Formula	Space group	System	Method	Remark	Density of states within about 0.4 eV of the Fermi energy [states/eV per atom]
TaMoS4	-	two-dimensional (2D) nanosheet	MS2	-	0.409
niobium digermanide (NbGe2)	P3212	Ge(Nb)^0, 27 atoms/cell	DFT-LDA	doubtful: the average over energy may be far from the value at the Fermi level itself, and can even change the other way	0.362